Simulation summary

We ran r²SCAN+rVV10 on a film of LaOBr(001) (P4/nmm) on monolayer MoSe$_{2}$ (remark: an idealized interface; this method failed its lab check) and found that its inverse interface capacitance 1/C$_{i}$ (ions frozen) is 12.6 m²/F and its excess equivalent oxide thickness Δt$_{eq}$ at fixed ionic positions is 4.4 Å. When a film of WB(001) (I4$_{1}$/amd) on LiAlGe(110) (F$\bar{4}$3m) is calculated with r²SCAN+rVV10 (remark: this method failed a lab check: work of separation), the ideal work of separation (W$_{sep}$) is 2.10 J/m². When I4/mmm MoSi2(001) on Fm-3m NaI(100) is calculated with r²SCAN+rVV10 with HSE06 band edges (remark: this method failed a lab check: a barrier's change between two metals on one substrate), the φ$_{Bn}$ is 2.04 eV and the φ$_{Bp}$ is 2.43 eV. When I4/mmm Ba2ZnN2(001) on Fm-3m LiF(100) is calculated with r²SCAN+rVV10, the ideal work of separation (W$_{sep}$) is 0.52 J/m², the minimum distance across the interface d$_{min}$ is 2.15 Å and the interface dipole Δ is -0.20 eV. When a film of Nb(100) (Im$\bar{3}$m) on CuAlO$_{2}$(01$\bar{1}$2) (R$\bar{3}$m) is calculated with r²SCAN+rVV10, the minimum distance across the interface d$_{min}$ is 2.06 Å and the interface dipole Δ is 0.22 eV. When the ScPd–F-terminated diamond(100) interface is calculated with DFT-r2SCAN, the specific interfacial energy is -2.31 J/m². We ran DFT-r2SCAN on CdRu on amorphous ZrO2 (remark: a learned potential made the glass; this method failed a lab check: effective work function on HfO₂) and found that its effective gate work function φ$_{m}$,eff is 3.881 eV. We ran r²SCAN+rVV10 with HSE06 band edges on AlN(10$\bar{1}$0) covered by Al(001) and found that its φ$_{Bn}$ is 2.46 eV. Experimentally, Al on AlN has a Schottky barrier for electrons of 1.76 eV (film). When monolayer BiOI on TaN(110) is calculated with r²SCAN+rVV10 with HSE06 band edges (remark: the sheet didn't stay whole; this method failed a lab check: a barrier's change between two contacts, against spectra), the φ$_{Bp}$ is 2.703 eV. When Pm-3m LuMg(100) on Pmn21 Cu2HgSiS4(010) is calculated with r²SCAN+rVV10, the minimum distance across the interface d$_{min}$ is 2.44 Å and the interface dipole Δ is -1.40 eV. We ran r²SCAN+rVV10 with HSE06 band edges on LaNbO$_{4}$(110) (C2/c) covered by PdGa(100) (P2$_{1}$3) (remark: this method failed a lab check: a barrier's change between two metals on one substrate) and found that its φ$_{Bn}$ is 2.24 eV and its φ$_{Bp}$ is 3.02 eV. We ran r²SCAN+rVV10 with HSE06 band edges on the Au(100)/monolayer WS$_{2}$ contact (remark: this method failed a lab check: a barrier's change between two contacts, against spectra) and found that its φ$_{Bn}$ is 0.843 eV and its φ$_{Bp}$ is 1.223 eV. When a film of Ta$_{2}$AlC(0001) (P6$_{3}$/mmc) on BeO(0001)A (P6$_{3}$mc) is calculated with r²SCAN+rVV10, the minimum distance across the interface d$_{min}$ is 2.12 Å and the interface dipole Δ is 0.55 eV. When monolayer MoS2 on Sb(0001) is calculated with r²SCAN+rVV10 with HSE06 band edges (remark: this method failed a lab check: a barrier's change between two contacts, against spectra), the φ$_{Bn}$ is 0.201 eV and the φ$_{Bp}$ is 1.877 eV. We ran DFT-r2SCAN on amorphous Hf2La2O7 on GaN (remark: a learned potential made the glass) and found that its dielectric layer mass density is 7.391 g/cm^3 and its ion-clamped dielectric constant of the insulator is 4.081. When Pd2Ga on β-Ga2O3(001) is calculated with DFT-r2SCAN, the specific interfacial energy is 1.66 J/m². We ran r²SCAN+rVV10 on a film of MoS$_{2}$(0001) (R3m) on CuRhO$_{2}$(10$\bar{1}$1) (R$\bar{3}$m) and found that its ideal work of separation (W$_{sep}$) is 0.64 J/m², its minimum distance across the interface d$_{min}$ is 2.40 Å and its interface dipole Δ is -0.62 eV. We ran HSE06 + spin-orbit coupling on the Si$_{0.21875}$Ge$_{0.78125}$/Ge heterojunction, coherently strained to (110)-oriented Si$_{0.21875}$Ge$_{0.78125}$ and found that its barrier height for electrons going from Si$_{0.21875}$Ge$_{0.78125}$ to Ge is -0.066 eV, its barrier height for holes going from Si$_{0.21875}$Ge$_{0.78125}$ to Ge is -0.228 eV, its calculated band gap of Si$_{0.21875}$Ge$_{0.78125}$ is 0.948 eV and its calculated band gap of Ge is 0.654 eV. When the RuSi(110) (P2$_{1}$3)/CaF$_{2}$(110) (Fm$\bar{3}$m) heterojunction is calculated with r²SCAN+rVV10 with HSE06 band edges, the barrier height for holes going from RuSi to CaF$_{2}$ is 6.01 eV and the barrier height for electrons going from CaF$_{2}$ to RuSi is -2.78 eV. We ran r²SCAN+rVV10 on monolayer Mo$_{0.5}$W$_{0.5}$Te$_{2}$ stacked on monolayer WSSe and found that its interlayer binding energy per unit area is 17.51 meV/Å², its d$_{interlayer}$ is 3.75 Å and its interface dipole Δ is -0.015 eV. When the Ta$_{2}$Si–Si(111) interface, with Sb segregation is calculated with DFT-r2SCAN, the specific interfacial energy is 1.49 J/m². When AlO$_{2}$H(100) (Pnma) covered by CrB$_{4}$(100) (Pnnm) is calculated with r²SCAN+rVV10 with HSE06 band edges (remark: this method failed a lab check: a barrier's change between two metals on one substrate), the φ$_{Bn}$ is 2.83 eV and the φ$_{Bp}$ is 5.02 eV. We ran DFT-r2SCAN on the WNi$_{4}$–Cd$_{2}$SeTe(001) interface and found that its specific interfacial energy is 1.30 J/m². When a-Hf$_{2}$Ta$_{2}$O$_{9}$ on a GaN substrate is calculated with dielectric-dependent PBE0 (remark: a learned potential made the glass), the calculated insulator bandgap E$_{g}$ is 5.876 eV. When the GaS(0001) (P6$_{3}$/mmc)/RbTbS$_{2}$(0001) (R$\bar{3}$m) heterojunction is calculated with r²SCAN+rVV10 with HSE06 band edges (remark: 4f levels left out), the barrier height for holes going from GaS to RbTbS$_{2}$ is -1.83 eV and the barrier height for electrons going from RbTbS$_{2}$ to GaS is -2.68 eV. When a film of Rh$_{2}$O$_{3}$(001) (Pbcn) on Sc$_{2}$O$_{3}$(110) (Ia$\bar{3}$) is calculated with r²SCAN+rVV10, the ideal work of separation (W$_{sep}$) is 1.41 J/m², the minimum distance across the interface d$_{min}$ is 1.99 Å and the interface dipole Δ is 2.13 eV. When a film of PrH$_{2}$(110) (Fm$\bar{3}$m) on HfB$_{2}$(10$\bar{1}$1) (P6/mmm) is calculated with r²SCAN+rVV10, the ideal work of separation (W$_{sep}$) is 1.64 J/m², the minimum distance across the interface d$_{min}$ is 2.14 Å and the contact potential difference V$_{CPD}$ is -2.57 eV. We ran r²SCAN+rVV10 on a film of HfW$_{2}$(110) (Fd$\bar{3}$m) on Bi$_{4}$Si$_{3}$O$_{12}$(110) (I$\bar{4}$3d) and found that its minimum distance across the interface d$_{min}$ is 1.95 Å and its interface dipole Δ is -0.21 eV. We ran r²SCAN+rVV10 on NaF(110) covered by CuPd(110) (remark: this method failed a lab check: a work of adhesion's change between two substrates) and found that its separation work is 0.64 J/m², its work of adhesion (capped at twice the metal surface energy) is 0.64 J/m² and its equilibrium contact angle is 132 deg. We ran r²SCAN+rVV10 on Ce(001) on Nb2C(01−12) (anti-CdI2 structure) and found that its separation work is 3.22 J/m², its work of adhesion (capped at twice the metal surface energy) is 2.92 J/m², its equilibrium contact angle is 0 deg and its vertical distance across the interface is 1.92 Å. We ran DFT-r2SCAN on a-Tb$_{0.9}$Sc$_{0.1}$O$_{1.5}$ on a 4H-SiC substrate (remark: a learned potential made the glass) and found that its dielectric layer mass density is 7.525 g/cm^3 and its ion-clamped dielectric constant of the insulator is 3.897. When a film of Ga$_{2}$O$_{3}$(0001) (R$\bar{3}$c) on monolayer MoSe$_{2}$ is calculated with r²SCAN+rVV10 (remark: an idealized interface; this method failed its lab check), the inverse interface capacitance 1/C$_{i}$ (ions frozen) is 6.6 m²/F and the excess equivalent oxide thickness Δt$_{eq}$ at fixed ionic positions is 2.3 Å.